LAK ΔSCF on r2SCAN geometries predicts that a Ga atom (neighbours O at 1.83, 1.85 and 1.86 Å; H at 1.59 Å; nearest metal Ga at 2.87 Å; 1.59 Å from the defect) at an O vacancy holding two H (charge +2; as one H on metal and a hydroxyl; the missing O was bonded to 2 Ga and 1 Zn; nearest metals Ga at 1.7 Å, Zn at 2.0 Å, Ga at 2.5 Å, Zn at 2.9 Å and Ga at 3.1 Å) in amorphous gallium-zinc oxide (2:1 Ga:Zn) (remark: not checked against measurements; a learned potential made the glass; includes a lasting rearrangement of the glass; without the cell's charged background, about 0.2 eV higher per unit of positive charge) has a core-level Ga 2p binding-energy shift (relative to its element's mean in the defect-free film) of -0.06 eV.

HSE06 ΔSCF on r2SCAN geometries gives a Ga atom (with a share of the trapped electrons; neighbours O at 1.87, 1.92 and 1.95 Å; nearest metal Ga at 2.49 Å; 3.81 Å from the defect) at interstitial H (charge -1; as a hydroxyl; nearest metals Ga at 2.4 Å, In at 2.6 Å, Ga at 2.7 Å, Ga at 2.8 Å and Ga at 3.1 Å) in amorphous indium-gallium oxide (1:2 In:Ga) (remark: not checked against measurements; a learned potential made the glass; metals trap two of the electrons, and in HSE06 such forms are almost never as stable as charge +1; includes a lasting rearrangement of the glass; without the cell's charged background, about 0.2 eV higher per unit of positive charge) a core-level Ga 2p binding-energy shift (relative to its element's mean in the defect-free film) of -0.49 eV.

r2SCAN ΔSCF gives a Ga atom (with a share of the trapped electrons; neighbours O at 1.90, 1.92 and 1.93 Å; nearest metal Ga at 2.42 Å; 1.56 Å from the defect) at an O vacancy with one H 2.1 Å away (charge -1; as H on metal; the missing O was bonded to 3 Ga; the metals nearest to the vacant site are Ga at 1.4 Å, Ga at 1.6 Å, Ga at 2.2 Å, Ga at 3.2 Å and Ga at 3.6 Å) in a-Ga2O3 (remark: not checked against measurements; a learned potential made the glass; metals trap two of the electrons; without the cell's charged background, about 0.2 eV higher per unit of positive charge) a core-level Ga 2p binding-energy shift (relative to its element's mean in the defect-free film) of -0.49 eV.

LAK ΔSCF on r2SCAN geometries gives a Ga atom (neighbours O at 1.82, 1.86, 1.88 and 1.92 Å; nearest metal Zn at 2.94 Å; 3.13 Å from the defect) at interstitial H (charge +1; as a hydroxyl; nearest metals Ga at 2.4 Å, Zn at 2.6 Å, Ga at 2.6 Å, Zn at 3.1 Å and Ga at 3.1 Å) in amorphous gallium-zinc oxide (5:1 Ga:Zn) (remark: not checked against measurements; a learned potential made the glass; includes a lasting rearrangement of the glass; without the cell's charged background, about 0.2 eV higher per unit of positive charge) a core-level Ga 2p binding-energy shift (relative to its element's mean in the defect-free film) of 0.25 eV.

HSE06 ΔSCF on r2SCAN geometries predicts that a Ga atom (neighbours O at 1.88, 1.92 and 1.95 Å; H at 1.51 Å; nearest metal Ga at 3.05 Å; 1.51 Å from the defect) at an O vacancy holding one H (charge -1; as H on metal; the missing O was bonded to 2 In and 2 Ga; nearest metals In at 1.6 Å, In at 2.1 Å, Ga at 2.2 Å, Ga at 2.3 Å and Zn at 3.4 Å) in amorphous mixed oxide of indium, gallium and zinc in the atomic proportions 2:3:1 (remark: not checked against measurements; a learned potential made the glass; metals trap two of the electrons, and in HSE06 such forms are almost never as stable as charge +1; without the cell's charged background, about 0.2 eV higher per unit of positive charge) has a core-level Ga 2p binding-energy shift (relative to its element's mean in the defect-free film) of 0.07 eV.

r2SCAN ΔSCF predicts that a Ga atom (with a share of the trapped electrons; neighbours O at 1.86, 1.87 and 1.94 Å; nearest metal Ga at 2.47 Å; 3.95 Å from the defect) at interstitial H (charge -1; as a hydroxyl; nearest metals Zn at 2.4 Å, In at 2.6 Å, Ga at 2.6 Å, Ga at 2.6 Å and Zn at 2.7 Å) in amorphous In-Ga-Zn oxide (In:Ga:Zn = 1:3:6) (remark: not checked against measurements; a learned potential made the glass; metals trap two of the electrons, and in HSE06 such forms are almost never as stable as charge +1; without the cell's charged background, about 0.2 eV higher per unit of positive charge) has a core-level Ga 2p binding-energy shift (relative to its element's mean in the defect-free film) of -0.91 eV.

LAK ΔSCF on r2SCAN geometries predicts that a Ga atom (with a share of the trapped electrons; neighbours O at 1.86, 1.91 and 1.98 Å; nearest metal Ga at 2.38 Å; 5.47 Å from the defect) at interstitial H (charge -1; as a hydroxyl; nearest metals Ga at 2.6 Å, Ga at 2.6 Å, Ga at 2.8 Å, Ga at 2.8 Å and In at 3.0 Å) in amorphous In-Ga oxide (In:Ga = 1:5) (remark: not checked against measurements; a learned potential made the glass; the structure isn't a minimum in HSE06; metals trap two of the electrons, and in HSE06 such forms are almost never as stable as charge +1; includes a lasting rearrangement of the glass; without the cell's charged background, about 0.2 eV higher per unit of positive charge) has a core-level Ga 2p binding-energy shift (relative to its element's mean in the defect-free film) of -0.19 eV.